DFT results

Calculations on HfFe2Pd8 [C2/m] with r2SCAN yield a ρλ figure of merit along the worst transport axis of 22.1 ×10⁻¹⁶ Ω m² and a transport spin polarization of 33 %.

Calculations on La4PtCu3 [Pmm2] with r2SCAN yield a density of states at the Fermi level of 0.85 per eV per atom.